{"compound": "clean silicon (001) surface with a 2×1 reconstruction", "system": "neutral In atom on Si's site, in-plane supercell area 2.36 nm²", "method": "r²SCAN+rVV10", "mean In–host bond length ⟨d⟩ at a site in the outermost atomic layer [angstrom]": 2.56, "avg. In-host bond length (In in atomic layer 2) [angstrom]": 2.67, "mean length of the In atom's bonds to the host (in the third atomic layer (between the dimer rows)) [Å]": 2.54, "mean length of the In atom's bonds to the host (in the third atomic layer (under a dimer row)) [Å]": 2.77, "mean length of the In atom's bonds to the host (in the fourth atomic layer (between the dimer rows)) [Å]": 2.55, "average bond length between an In atom in the sixth atomic layer and its host neighbors [angstrom]": 2.53}